First-principles data

| Crystal | Space group | Method | Remark | Result |
|---|---|---|---|---|
| Pt3Au6Zn2Hg | Cmm2, no. 35 | hybrid DFT (HSE06) | - | formation energy from the elements -0.2 eV atom⁻¹ |
| Ta3Cd | Cmmm, no. 65 | PET-OMAD-S (machine-learned potential) | without LO-TO splitting | ω_max(Γ) 168 cm^-1 |
| Y2PtCu | P4/mmm, no. 123 | DFT (PBEsol) | - | bulk modulus 101 GPa |
| LaTaSbO | P4/nmm | DFT (r2SCAN) | - | cell volume per atom 22 Å³ per atom |